Simulation summary

monoclinic NiTa2Te7 in C2/m was studied in r2SCAN+rVV10, where its resistivity × MFP, worst axis equals 749 ×10⁻¹⁶ Ω m².

Within r2SCAN+rVV10, monoclinic Bi2CeS6Tl3 in C2/m is found to have a μ_Ce of 1.00 μ_B.

orthorhombic FeRh3Zr8 in C222 was studied in r2SCAN meta-GGA, where its logarithmic volume derivative of the magnetic moment equals 2.03 and its bulk modulus (K) equals 121 GPa.

hexagonal Al3La5Mg in P63/mcm was studied in r2SCAN meta-GGA, where its small-sphere absorption in water over the 400–700 nm range equals 19 μm²/μm³ and its small-sphere absorption in water over the 700–1350 nm range equals 4.5 μm²/μm³.